{"compound": "gaseous Ge(OH)(dmamp)", "system": "name: (1-dimethylamino-2-methyl-2-propoxo)(hydroxo)germanium", "method": "binary-encounter-Bethe (BEB) theory on G0W0 levels//ωB97X-D3(BJ)", "remark": "not checked against measurements", "electron energy E_max at peak ionization cross section [eV]": 76}
{"compound": "gaseous B(iPr)3", "system": "name: triisopropylborane", "method": "binary-encounter-Bethe (BEB) theory on G0W0 levels//ωB97X-D3(BJ)", "remark": "not checked against measurements", "electron energy E_max at peak ionization cross section [eV]": 72}
{"compound": "gaseous BMe3(OMe2)", "system": "name: (dimethyl ether)trimethylboron", "method": "binary-encounter-Bethe (BEB) theory on Hartree-Fock orbitals with an ωB97M-V threshold", "remark": "not checked against measurements", "electron energy E_max at peak ionization cross section [eV]": 76}
{"compound": "gaseous SiF4(NMe3)", "system": "name: tetrafluoro(trimethylamine)silicon", "method": "binary-encounter-Bethe (BEB) theory on G0W0 levels//ωB97X-D3(BJ)", "remark": "not checked against measurements", "electron energy E_max at peak ionization cross section [eV]": 95}
{"compound": "gaseous OBr2", "system": "name: oxygen dibromide", "method": "binary-encounter-Bethe (BEB) theory on G0W0 levels//ωB97X-D3(BJ)", "remark": "not checked against measurements", "electron energy E_max at peak ionization cross section [eV]": 70}
{"compound": "gaseous Si2H5Cl", "system": "name: chlorodisilane", "method": "binary-encounter-Bethe (BEB) theory on G0W0 levels//ωB97X-D3(BJ)", "remark": "not checked against measurements", "electron energy E_max at peak ionization cross section [eV]": 62}
{"compound": "gaseous AlOI", "system": "name: iodooxoaluminium", "method": "binary-encounter-Bethe (BEB) theory on G0W0 levels//ωB97X-D3(BJ)", "remark": "not checked against measurements", "electron energy E_max at peak ionization cross section [eV]": 63}
{"compound": "gaseous SiF3(hmds)", "system": "name: (bis(trimethylsilyl)amino)trifluorosilane", "method": "binary-encounter-Bethe (BEB) theory on Hartree-Fock orbitals with an ωB97M-V threshold", "remark": "not checked against measurements", "electron energy E_max at peak ionization cross section [eV]": 81}
{"compound": "gaseous BEt2", "system": "name: diethylboron", "method": "binary-encounter-Bethe (BEB) theory on G0W0 levels//ωB97X-D3(BJ)", "remark": "not checked against measurements", "electron energy E_max at peak ionization cross section [eV]": 70}
{"compound": "gaseous C2H6", "system": "name: ethane", "method": "binary-encounter-Bethe (BEB) theory on G0W0 levels//ωB97X-D3(BJ)", "remark": "not checked against measurements", "electron energy E_max at peak ionization cross section [eV]": 74}
{"compound": "gaseous SiH(SH)", "system": "name: hydrido(sulfanyl)silicon", "method": "binary-encounter-Bethe (BEB) theory on G0W0 levels//ωB97X-D3(BJ)", "remark": "not checked against measurements", "electron energy E_max at peak ionization cross section [eV]": 56}
{"compound": "gaseous SiH(OMe)3", "system": "name: trimethoxysilane", "method": "binary-encounter-Bethe (BEB) theory on G0W0 levels//ωB97X-D3(BJ)", "remark": "not checked against measurements", "electron energy E_max at peak ionization cross section [eV]": 82}
{"compound": "gaseous CCl", "system": "name: chloromethylidyne radical", "method": "binary-encounter-Bethe (BEB) theory on G0W0 levels//ωB97X-D3(BJ)", "remark": "not checked against measurements", "electron energy E_max at peak ionization cross section [eV]": 72}
{"compound": "gaseous InCl2(PH3)", "system": "name: dichloro(phosphine)indium", "method": "binary-encounter-Bethe (BEB) theory on G0W0 levels//ωB97X-D3(BJ)", "remark": "not checked against measurements", "electron energy E_max at peak ionization cross section [eV]": 66}
{"compound": "gaseous Bi(OH)3", "system": "name: trihydroxobismuth", "method": "binary-encounter-Bethe (BEB) theory on G0W0 levels//ωB97X-D3(BJ)", "remark": "not checked against measurements", "electron energy E_max at peak ionization cross section [eV]": 82}
{"compound": "gaseous Ge(OH)(OiPr)", "system": "name: hydroxo(isopropoxo)germanium", "method": "binary-encounter-Bethe (BEB) theory on G0W0 levels//ωB97X-D3(BJ)", "remark": "not checked against measurements", "electron energy E_max at peak ionization cross section [eV]": 77}